Calculated properties

crystal  symmetry  functional  result
Ca2Ni3Cu  R-3m  r²SCAN  nearest neighbours (Ni–Cu) 2.53 Å; nearest neighbours (Ca–Ni) 2.97 Å
LiMgGaF6  P42nm  r²SCAN  nearest neighbours (Ga–F) 1.89 Å; nearest neighbours (Mg–F) 1.98 Å; nearest neighbours (Li–F) 2.01 Å
trigonal Ta3Se4S2  P3m1  r2SCAN+rVV10  nearest neighbours (Ta–S) 2.49 Å; nearest neighbours (Ta–Se) 2.59 Å
monoclinic Ag5InTe6  C2/m  r2SCAN+rVV10  nearest neighbours (Ag–Te) 2.78 Å; nearest neighbours (In–Te) 2.92 Å
tetragonal MnSnMoO6  P42nm  r2SCAN+U  nearest neighbours (Mo–O) 1.91 Å; nearest neighbours (Mn–O) 1.94 Å; nearest neighbours (Sn–O) 2.01 Å
tetragonal SrZnIn2Sn  I4mm  r²SCAN  nearest neighbours (Zn–Sn) 2.62 Å; nearest neighbours (Zn–In) 2.75 Å; nearest neighbours (Sr–Sn) 3.58 Å
PrCo2B2C  I4/mmm  r²SCAN  nearest neighbours (B–C) 1.51 Å; nearest neighbours (Co–B) 2.12 Å; nearest neighbours (Pr–C) 2.59 Å
monoclinic SrBrCl  P21/m  r2SCAN+rVV10  nearest neighbours (Sr–Cl) 2.89 Å; nearest neighbours (Sr–Br) 3.12 Å
tetragonal SrPd2As2  P4/mmm  r²SCAN  nearest neighbours (Pd–As) 2.57 Å; nearest neighbours (Sr–As) 3.32 Å
orthorhombic MgTi  Cmme  r²SCAN  nearest neighbours (Ti–Ti) 2.80 Å; nearest neighbours (Mg–Mg) 2.88 Å
cubic CsPa2O6  Fd-3m  r²SCAN  nearest neighbours (Pa–O) 2.15 Å; nearest neighbours (Cs–O) 3.53 Å
monoclinic V3O4F2  Pc  r2SCAN+U  nearest neighbours (V–O) 1.76 Å; nearest neighbours (V–F) 2.06 Å
monoclinic TlSmSiSe4  P21/m  r2SCAN+rVV10  nearest neighbours (Si–Se) 2.24 Å; nearest neighbours (Sm–Se) 2.94 Å; nearest neighbours (Tl–Se) 3.26 Å
monoclinic Rb5TlI6  C2/m  r2SCAN+rVV10  nearest neighbours (Tl–I) 3.55 Å; nearest neighbours (Rb–I) 3.62 Å
monoclinic TlNpS2Cl  P21/m  r2SCAN+rVV10  nearest neighbours (Np–Cl) 2.59 Å; nearest neighbours (Np–S) 2.66 Å; nearest neighbours (Tl–S) 3.19 Å
hexagonal BaCuP  P-6m2  r²SCAN  nearest neighbours (Cu–P) 2.41 Å; nearest neighbours (Ba–Cu) 3.33 Å
Cs2CrCl6  P63mc  r2SCAN+U+rVV10  nearest neighbours (Cr–Cl) 2.30 Å; nearest neighbours (Cs–Cl) 3.55 Å
Ti5Si2As2  Cmce  r²SCAN  nearest neighbours (Si–Si) 2.41 Å; nearest neighbours (Ti–As) 2.59 Å; nearest neighbours (Ti–Si) 2.59 Å
Cu2NiSn3S8  R-3m  r²SCAN  nearest neighbours (Cu–S) 2.30 Å; nearest neighbours (Ni–S) 2.46 Å; nearest neighbours (Sn–S) 2.55 Å
monoclinic MgFeVMo3O14  P21  r2SCAN+U  nearest neighbours (V–O) 1.61 Å; nearest neighbours (Mo–O) 1.69 Å; nearest neighbours (Fe–O) 1.94 Å; nearest neighbours (Mg–O) 2.00 Å
rhombohedral Rb2V3MoF12  R-3m  r2SCAN+U  nearest neighbours (V–F) 2.00 Å; nearest neighbours (Mo–F) 2.06 Å; nearest neighbours (Rb–F) 3.16 Å
C11H11IN4O  P-1  r2SCAN+rVV10  nearest neighbours (H–I) 2.65 Å
rhombohedral Na3Cd3RuO8  R-3m  r²SCAN  nearest neighbours (Ru–O) 1.91 Å; nearest neighbours (Cd–O) 2.19 Å; nearest neighbours (Na–O) 2.36 Å
monoclinic Sr4Pd2Al3  C2/m  r²SCAN  nearest neighbours (Pd–Al) 2.56 Å; nearest neighbours (Sr–Pd) 3.13 Å
hexagonal Sc4AuZnC2  P-6m2  r²SCAN  nearest neighbours (Sc–C) 2.29 Å; nearest neighbours (Sc–Au) 2.92 Å; nearest neighbours (Sc–Zn) 3.02 Å
monoclinic LiNpTi2O8  C2/m  r²SCAN  nearest neighbours (Ti–O) 1.84 Å; nearest neighbours (Np–O) 1.85 Å; nearest neighbours (Li–O) 1.98 Å
tetragonal TiAgAuIn  I-4m2  r²SCAN  nearest neighbours (Ag–In) 2.87 Å; nearest neighbours (Ti–Ag) 2.87 Å; nearest neighbours (Ti–Au) 2.87 Å
NbMo4Cr  P4/mmm  r²SCAN  nearest neighbours (Mo–Cr) 2.68 Å; nearest neighbours (Mo–Mo) 2.70 Å; nearest neighbours (Nb–Mo) 2.77 Å
Sr2ZrIrO6  Fm-3m  r²SCAN  nearest neighbours (Ir–O) 1.98 Å; nearest neighbours (Zr–O) 2.06 Å; nearest neighbours (Sr–O) 2.85 Å
tetragonal MnPt12Cu3  P4/mmm  r²SCAN  nearest neighbours (Pt–Cu) 2.73 Å; nearest neighbours (Pt–Pt) 2.73 Å; nearest neighbours (Mn–Pt) 2.74 Å
monoclinic RbGd(SO4)2·H2O  P21/c  r²SCAN  nearest neighbours (H–O) 0.97 Å; nearest neighbours (S–O) 1.46 Å; nearest neighbours (Gd–O) 2.33 Å; nearest neighbours (Rb–O) 2.83 Å
orthorhombic BeSeO3·H2O  P212121  r²SCAN  nearest neighbours (H–O) 0.98 Å; nearest neighbours (Be–O) 1.62 Å; nearest neighbours (Se–O) 1.70 Å